Simulation summary

We ran r2SCAN meta-GGA on Ge$_{3}$Si in P-4m2 and found that its volume per atom is 22 Å³/atom.